Calculated properties

With r2SCAN, we obtain for ordered Ga0.25Al0.75N in R-3m (uniaxial strain ε = +1.5% along [1-100]) (remark: without LO-TO splitting) an ω_max(Γ) of 829 cm^-1. With HSE06, we obtain for GaAgSc2 in Fm-3m (remark: without LO-TO splitting) an ω_max(Γ) of 215 cm^-1. With r2SCAN, we obtain for ordered Sn0.875Si0.125 in R3m (ε_biax = +1.5% in the (11-20) plane, all other strains zero) (remark: without LO-TO splitting) an ω_max(Γ) of 312 cm^-1. Calculations on AgNCO in Cmcm (ε_biax = +2% in the (100) plane, all other strains zero) with rVV10 (remark: without LO-TO splitting) yield an ω_max(Γ) of 2084 cm^-1. With HSE06+D3, we obtain for I2Br in C2 (uniaxial strain ε = +2% along [010]) (remark: doubtful: it relaxed to a cell whose proportions differ from the given one's by over 8%; without LO-TO splitting) an ω_max(Γ) of 178 cm^-1. Calculations on Pb4SSe2Te in R3m (external pressure of 4 GPa) with GFN1-xTB (tight binding) (remark: without LO-TO splitting) yield an ω_max(Γ) of 277 cm^-1. Calculations on ZnRuMg in Imma with PBEsol (remark: without LO-TO splitting) yield an ω_max(Γ) of 323 cm^-1. Calculations on L12 PtFe3 ((110)-plane biaxial strain: +2.4%) with r2SCAN (remark: without LO-TO splitting) yield an ω_max(Γ) of 281 cm^-1. With PET-OMat-S (machine-learned potential), we obtain for HgPb2MgTe4 in P2/m (remark: without LO-TO splitting) an ω_max(Γ) of 165 cm^-1. Calculations on InCo2Hf in Fm-3m with SevenNet-l3i5 (machine-learned potential) (remark: without LO-TO splitting) yield an ω_max(Γ) of 185 cm^-1. Calculations on AlSc3O in Pm-3m with PBEsol (remark: without LO-TO splitting) yield an ω_max(Γ) of 506 cm^-1. With r2SCAN, we obtain for VPbO2H in P4/mmm (remark: not the ground state; without LO-TO splitting) an ω_max(Γ) of 1269 cm^-1.